Simulation summary

Hf$_{2}$TiVO$_{8}$ (No. 8), -2.25% strain applied along the [001] axis
functional: DFT-PBEsol
magnetization M: 0.08 μB per atom

BaSrHfSnO$_{6}$ (No. 216)
functional: DFT-PBEsol
cell parameter a: 8.212 Å
theoretical density: 7.413 g/cm^3
average distance from each atom to its closest neighbor: 2.222 Å

Ba$_{3}$Si$_{4}$ (No. 136), under biaxial strain of +1.5% in the (110) plane
functional: DFT-r2SCAN
volume: 31.9 Å3/atom

YInB$_{2}$N$_{4}$ (No. 10)
functional: HSE06@PBE
calculated lowest direct bandgap: 3.397 eV